CeH2I3 (P-1, triclinic) by r²SCAN+rVV10 shifted to the HSE06 gap → refractive index at 47° from [001] at a wavelength of 589 nm 1.84, refractive index at 589 nm for light polarized at 37° to a 1.84, real part of the refractive index at 589 nm with the electric field 4° off the b axis 1.97
Ti8C3N3S2 (P-3m1, trigonal) by DFT-r2SCAN → electric field gradient Vzz at S 3.42 ×10²¹ V/m², asymmetry parameter η of the S EFG tensor 0.00, magnitude of the S quadrupole coupling constant 5.74 MHz, highest S NQR frequency 2.87 MHz
NaTlCuCl6 (C2, monoclinic) by r²SCAN+U+rVV10 → convex hull distance ΔE_hull 16 meV per atom, mass per unit volume 3.84 g cm⁻³, energy of formation including the spin-orbit interaction -1.070 eV per atom
Sr2Au3Ga4Bi (P-4m2, tetragonal) by DFT-r2SCAN → ε2 at 0.5 eV excluding the intraband (Drude) term 61, ε2 at 0.75 eV excluding the intraband (Drude) term 69, ε2 at 1 eV excluding the intraband (Drude) term 47, ε2 at 1.25 eV excluding the intraband (Drude) term 32, ε2 at 1.5 eV excluding the intraband (Drude) term 25, ε2 at 2 eV excluding the intraband (Drude) term 17
ordered Ba2.5Ca0.5Au2 (C2/m, monoclinic) by DFT-r2SCAN → theoretical Eg^SOC 0.00 eV
CsRbAgBi (P21/m) by r²SCAN+rVV10 shifted to the HSE06 gap → theoretical blueshift of the absorption onset from the bandgap 0.29 eV, direct absorption edge (α = 10 μm⁻¹) 2.19 eV, α_dir(589 nm) 5.2 per μm, ideal solar cell efficiency for a 0.5 μm thick absorber with direct absorption only 22.3 %
Y4Rh2Cu (R-3m, rhombohedral) by DFT-r2SCAN → partial DOS of Y 4d states at EF per eV and Y atom 0.76, partial DOS of Rh 4d states at EF per eV and Rh atom 0.23, partial DOS of Cu 3d states at EF per eV and Cu atom 0.11
Ta4Nb5Au (P4/mmm) by DFT-r2SCAN → mean Bader charge on tantalum atoms -0.06 e, mean Bader charge on niobium atoms 0.31 e, mean Bader charge on gold atoms -1.31 e
BaSrIn2 (Pmm2) by DFT-r2SCAN → per-atom electron population of the occupied Ba(5p) states 5.9, normalized first moment of the occupied Ba 5p projected density of states about EF -14.04 eV, per-atom electron population of the occupied In(5s) states 1.6, normalized first moment of the occupied In 5s projected density of states about EF -5.11 eV, per-atom electron population of the occupied In(5p) states 2.7, normalized first moment of the occupied In 5p projected density of states about EF -1.29 eV
Sr2NiSn3 (Fmmm, orthorhombic) by DFT-r2SCAN → Ni–Sn nearest-neighbor distance 2.46 Å, Sr–Sn nearest-neighbor distance 3.51 Å
Na2MoBr6 (R-3, rhombohedral) by DFT-HSE06 → maximum absolute local magnetic moment on Mo (atomic-sphere integration) 1.54 Bohr magnetons
Cs3Pm(PO4)2 (P-3m1, trigonal) by DFT-r2SCAN → effective mass of conduction electrons within the a–b plane 0.72 mₑ, me* along c 0.68 mₑ
VNiRhPt (I-4m2, tetragonal) by DFT-r2SCAN → L* (CIELAB colour) 87, color coordinate a* -1, color parameter b* -2, C*ab 3
Ca12Rh5 (I4/m, tetragonal) by DFT-r2SCAN → ε2 at 3 eV excluding the intraband (Drude) term 7.7, ε2 at 5 eV excluding the intraband (Drude) term 3.3
Hf4CS5 (C2/m) by DFT-r2SCAN → real relative permittivity (n² − k²) at 633 nm 15, ε″(633 nm) 7.8
C4H4CuN2O4Re (P2_1/c, monoclinic) by r²SCAN+rVV10 → magnetic moment per atom 0.00 μ_B/atom